First-principles data

Within HISS, tetragonal Sr2PtZn3Ga4 in P-4m2, no. 115 is found to have a computed band gap of 0.00 eV.
Within DD-r2SCANH, monoclinic Sr2SnCl8 in C2/m, no. 12 is found to have a computed band gap of 4.86 eV.
trigonal VMo2TaSe8 in P3m1, no. 156 ([11-20] axis strained uniaxially by -0.75%) was studied in hybrid DFT (HSE06), where its computed band gap equals 0.00 eV.
Hf3TiN2 in Amm2 (+1% biaxial strain in the (001) plane) was studied in HSEsol, where its computed band gap equals 0.00 eV.